DFT results

According to ωB97M-V/C-PCM//B3LYP-D4, aqueous Ge-Si oxidation by CH3CO3H (SiGe cluster model: Ge(OH)2F-SiH3) (microsolvated by 3 additional H2O, c(etchant) = 1 mol/L, oxidation in multiple steps) (remark: this method missed its lab check; the change with temperature is unreliable; ωB97M-V's barriers for Ge and SiGe are far above those from measured etch rates) has a log10(k_Eyring/s⁻¹) per bond at 80 °C with 1 mol/L etchant of 1.0.
At the rev-vdW-DF2 level, the reaction Ti(CH3CH(CH2)O)* → Ti* + CH3CH(CH2)O* on Si/Ti-terminated C54-TiSi2(131) (axes a < b < c) (remark: this method puts whole depositions too far uphill) shows a reaction energy E_rxn, non-interacting separate adsorbates of 0.40 eV.
According to HSE06 (partly with r2SCAN force constants) + T-matrix, Si on Al's site in α-Al2O3 (R-3c) (charge -1) (remark: not checked against measurements; the defect's scattering is probably a little low; a charged defect's resonance can depend on the cell's size) has a lowest resonance frequency in phonon scattering from the phase shifts, including broad resonances of 5.0 THz.
According to r2SCAN, an O atom (bonded to 4 In; to 3 In and 1 Ga without the defect; 2.52 Å from the defect) at interstitial H (charge -1; as H on metal; nearest metals Ga at 1.6 Å, In at 2.0 Å, In at 3.1 Å, In at 3.3 Å and In at 3.4 Å) in amorphous indium gallium zinc oxide with an atomic ratio of In:Ga:Zn = 4:1:1 (remark: not checked against measurements; a learned potential made the glass; usually not the lowest form at this charge; includes a lasting rearrangement of the glass; without the cell's charged background, about 0.2 eV higher per unit of positive charge; with the core hole its sign may differ) has an initial-state contribution to the O 1s binding energy shift from the average over O atoms in the defect-free film of 0.19 eV and an O 1s binding energy shift in the initial-state approximation, relative to the same atom without the defect of -0.03 eV.
According to PBEsol ΔSCF on r2SCAN geometries, the Ga_Si–P_Si complex in 4H-SiC (P6_3mc) (4H polytype, charge 0, on the Si site with 4 C at 1.89 to 1.90 Å and the Si site with 4 C at 1.88 to 1.89 Å, atom: Ga with 4 C at 1.99 to 2.03 Å, part of the defect) (remark: such values missed their lab check, which had only other elements) has a ΔEB(Ga 2p) relative to Ga_Si (q = -1) of 0.46 eV.
At the ωB97M-V/C-PCM//B3LYP-D4 level, the aqueous cleavage of the Si-Ge bond of SiH-Ge at a corner of a ten-atom cage cut from silicon and capped with H, as on a (111) face, with Si elsewhere (a cluster model of SiGe) by HF2⁻ (3 additional explicit H₂O, etchant at 1 mol L⁻¹, associative reaction path) (remark: this method missed its lab check; no saddle was found, so a constrained structure stands in for it) shows a Gibbs energy at 25 °C of the second transition state, where the silicon–germanium bond breaks, referenced to infinitely separated reactants of 90.7 kJ/mol.
At the r2SCAN+rVV10 level, the etch step (*Si)2(*SiH)Si• + COF2(g) → (*Si)2(*SiH)SiF + COF(g) (the dangling bond taking F from COF2) on Si(100)(2×1) with two H atoms per dimer (one on each Si) (in-plane cell area of 1.18 nm²) shows a ZPE correction to the activation energy from the adsorbed state of -0.08 eV, a ZPE correction to ETS (referenced to the separated reactants) of -0.06 eV, a change in zero-point energy upon adsorption, before reaction of 0.01 eV and a zero-point vibrational energy (ZPVE) correction to the reaction energy, with reactants and products at infinite separation of -0.08 eV.
At the DD-r2SCAN level, an O_i center in o-HfO2 (Pca2_1) (net spin moment: 0 μB for charge 0, 1 μB for charge -1) (remark: one charge is never the lowest (negative U)) shows an acceptor level (0/-) above Ev of 3.16 eV and an acceptor level (0/-) below Ec of 3.71 eV.
At the harmonic transition-state theory on RPBE//rev-vdW-DF2 level, the reaction MoO2(acac)2* → MoO2(acac)* + acac* on Mo(110) precovered with 1.7 acac per nm² (1.75 nm² cell, acac: acetylacetonate) (remark: the layer rearranges into a higher form than its reference, and a lower one may exist; the search may have missed a lower arrangement of the layer; may be too fast, as any rise to the separated fragments isn't counted) shows a log10(k1/s⁻¹), forward step, T = 200 °C of 3.7, a log10(k1/s⁻¹), forward step, T = 300 °C of 5.4, a log10(k1/s⁻¹), forward step, T = 400 °C of 6.5 and a log10 of the reactive uptake coefficient at 300 °C, excluding site blocking by the layer of -6.8.
At the HSE06 on r2SCAN geometries level, an O atom (bonded to 2 Ga and 1 Zn; 3.07 Å from the defect) at interstitial H (charge -1; as H on metal; nearest metals Zn at 1.6 Å, Ga at 1.8 Å, Zn at 2.4 Å, Ga at 3.0 Å and Zn at 3.1 Å) in amorphous Ga-Zn oxide (Ga:Zn = 1:1) (remark: such values missed their lab check; a learned potential made the glass; usually not the lowest form at this charge) shows a C_Q (e²qQ/h) of ¹⁷O of 5.54 MHz.
According to RPBE at r2SCAN's lattice, Al on Hf's site next to N on O's site in HfZrO4 (Pc) (polar orthorhombic phase, Hf and Zr in alternate (001) planes, charge +3, at a 3-fold site of O, C1 symmetry, local vibrational mode: the 2nd highest of 2, an asymmetric O-N-O stretch) (remark: its lab check passed, but had no case like this) has a harmonic vibrational frequency of 917 cm⁻¹.
According to r2SCAN, MgF2 (P4_2/mnm) (rutile-type structure, shear on (010) along [001], other stresses relaxed) has a strain energy at 21% shear strain of 81.6 meV/atom, a strain energy at 24.5% shear strain of 109.0 meV/atom, a strain energy at 28% shear strain of 139.3 meV/atom, a strain energy at 31.5% shear strain of 171.9 meV/atom, a strain energy at 35% shear strain of 206.4 meV/atom and a strain energy at 37.1% shear strain of 228.0 meV/atom.